First-principles data

| crystal | symmetry | case | theory | remark | result |
|---|---|---|---|---|---|
| wurtzite ZnO with Li on 8.33% of the cation sites and Y on 8.33% of the cation sites | - | stress-free, one quasi-random Zn40Li4Y4O48 cell | DFT (r2SCAN) | not checked against measurements | static k value perpendicular to the c-axis at fixed strain 9.17; εzz (static, z ∥ c) at constant strain 12.50 |
| 4H-SiC | P63mc | Be on Si's site next to Ge on Si's site, 4H polytype, charge -1, spin 1/2, on the hexagonal site of Si and the hexagonal site of Si, about C1 symmetry, nucleus: Ge with 4 C at 1.94 to 1.98 Å, part of the defect, 4.84 Å from the atom with the most spin | r²SCAN on HSE06 geometries | the isotropic part lacks core polarization | isotropic hyperfine coupling A_iso of the ⁷³Ge nucleus 2.16 MHz; b(⁷³Ge) (hyperfine tensor with A∥ = a + 2b) -1.46 MHz |
| clean rutile TiO2(110) | - | ordered monolayer of the phosphonic acid C11H25O3P (R-PO(OH)2 → RPO3H* + H*, R = undecyl, H* on a surface anion), packing density 2.61 molecules/nm², 1 per supercell | optB88-vdW on rev-vdW-DF2 geometries | this kind of calculation missed its lab check; sensitive to the slab's thickness; such changes were mostly too negative | work function shift relative to the uncoated surface, from the vacuum potential step in the absence of band bending -1.11 eV |
| Ga2O3 with an amorphous structure | - | O atom (bonded to 2 Ga at 1.79 to 1.83 Å), non-defective cell, melt-quench realization 5 | LAK on r²SCAN geometries | such values missed their lab check; a learned potential made the glass | electric quadrupole coupling constant C_Q of the O-17 nucleus 5.12 MHz |
| amorphous oxide with a metal composition of In:Ga:Zn = 2:3:1 | - | Ga atom (bonded to 4 O; 1.71 Å from the defect) at an O vacancy holding one H (charge +1; as H on metal; the missing O was bonded to 2 Ga and 1 Zn; nearest metals Ga at 1.7 Å, Ga at 1.7 Å, Zn at 2.6 Å, Ga at 3.5 Å and Zn at 3.5 Å) | HSE06 on r²SCAN geometries | such values missed their lab check; a learned potential made the glass; includes a lasting rearrangement of the glass | NQCC C_Q for Ga-71 11.5 MHz |
| cubic boron nitride | - | S–C defect pair (S_N–C_N), charge +1, spin 1/2, about Cs symmetry, nucleus: B with 2 N at 1.52 Å, 1 C at 1.57 Å and 1 S at 1.81 Å, 1.57 Å from the atom with the most spin | hybrid DFT (HSE06) | - | e²qQ/h for ¹¹B 1.81 MHz; electric field gradient asymmetry parameter 0.47; integrated spin magnetization in the atom's Voronoi volume 0.044 electrons; s-projected spin magnetization within the atom's PAW sphere 0.004 electrons; l = 1 component of the spin population in the atom's PAW sphere 0.027 electrons |
| CH2C(O)CHCCH* on Al/Ir-terminated IrAl(110) precovered with 11.7 Al*/nm² | - | periodic surface cell of 1.02 square nanometres | RPBE//rev-vdW-DF2 | the same calculation in rev-vdW-DF2 missed its lab check on clean surfaces; the surface itself rearranges | E_form (ref. CH4(g), H2O(g), H2(g)) 6.07 eV; shift in adsorption energy vs. the clean surface (positive if weaker) -0.99 eV |
| a-InGaZnO4 (cooling rate 270 K/ps) | - | O atom (bonded to 1 In and 2 Zn; 3.03 Å from the defect) at interstitial H (charge -1; as a hydroxyl; nearest metals In at 2.4 Å, In at 2.6 Å, Zn at 2.6 Å, Zn at 2.8 Å and Ga at 2.9 Å) | DFT (r2SCAN) | such values missed their lab check; a learned potential made the glass; it may ionize in a larger cell; metals trap two of the electrons, and in HSE06 such forms are almost never as stable as charge +1; includes a lasting rearrangement of the glass | electric quadrupole coupling constant C_Q of the O-17 nucleus 5.05 MHz; quadrupolar asymmetry parameter ηQ 0.45 |
| wurtzite aluminum nitride | - | vacancy–Si defect pair (V_Al–Si_Al), spin state with total moment 2 μB for defect charge 0 and 1 μB for defect charge -1 | hybrid DFT (HSE06) | the carrier moves to other atoms on the way, and a lower barrier may exist; the carrier changes its orbital on the way; such barriers missed their lab check, and real ones can be far lower | Marcus barrier height for hole trapping at the defect with charge -1 0.65 eV |
| Ta2N (ditantalum nitride) | P-31m, No. 162 | B interstitial, B pushes one N aside and takes its lattice position, B2H6/H2 atmosphere at 1 bar of each gas, barring compound formation | r²SCAN+rVV10 on rescaled r²SCAN geometries | not checked against measurements; the lowest interstitial has a host atom off its site, which may take a high barrier to reach; in the undisturbed crystal it would dissolve less, bind to vacancies more strongly and perhaps move faster; beyond the dilute limit, so only a formal value | log10 of the boron solubility (atoms per host atom) at 100 °C 5.6; log10 of the boron solubility (atoms per host atom) at 400 °C 5.4; log10 of the boron solubility (atoms per host atom) at 800 °C 5.5 |
| α-quartz SiO2(0001) after exchange of 4.9 O/nm² for Cl at a Cl:O ratio of 2:1, starting from the bare siloxane termination | - | reaction O(surface) + 2 HCl(g) → 2 Cl(surface) + H2O(g), in-plane supercell area: 1.44 nm2 | r²SCAN+rVV10 | not checked against measurements; a rebuilt layer, which a real surface needn't reach | mean ΔE_rxn from zero up to this coverage -0.29 eV; mean differential reaction energy over the coverage step from 3.5 per nm² to this coverage 0.15 eV |
| WSi2 (tungsten disilicide) | I4/mmm, No. 139 | migration of the F interstitial, highest saddle point for diffusion in the (001) plane, F coordinated by 2 Si and 1 W | DFT (r2SCAN) | - | net Bader charge of fluorine -1.04 e; volume of the F atom's Bader basin 7.9 Å³ |
| CoSi2 (cobalt disilicide) | Fm-3m, No. 225 | F interstitial, non-ground-state low-energy site, F with CN 2 (Si), host Co off-site, d = 1.07 Å from nearest ideal Co site | DFT (r2SCAN) | - | closest F-Si contact 1.80 Å |
| gaseous TiF4(CO) | - | name: carbonyltetrafluorotitanium | r²SCAN-D4//ωB97X-D3(BJ) | not checked against measurements | adiabatic electron affinity (optimised anion fragmented but still loosely held together) 1.15 eV; anion vertical detachment energy (anion consists of loosely bound fragments) 2.16 eV |
| B-Nb2O5 | C2/c | C on O's site, on the 8f site with 2 Nb neighbours at a mean 1.94 Å, with the pure elements as reservoirs | hybrid DFT (HSE06) | a lower state may be missing; an unsure finite-size correction; not checked against measurements | ΔHf (EF = E_VBM + Eg/2) 0.24 eV |
| heavily carbon-doped AlAs (F-43m, 1.4×10²¹ dopant atoms/cm³ on 6.25% of the arsenic sites) | - | periodically repeated neutral dopants, lattice constants fixed at the undoped r2SCAN values, no SOC | TASK on r²SCAN geometries | not checked against measurements | doping-induced shift of the lowest level of the split conduction band edge -0.028 eV; unfolding weight of the lowest-energy CBM sublevel 66 %; energy shift on doping of the second-lowest component of the split conduction band minimum 0.194 eV; spectral weight of the second-lowest level of the split conduction band edge 29 % |